r²SCAN gives CaBaHfZrO6 (space group Pm, #6) (+2% uniaxial strain along [100]) an electron effective mass of 0.71 m_e.

LAK predicts that yttrium monoaluminate (space group R32, #155) has a calculated band gap of 5.11 eV.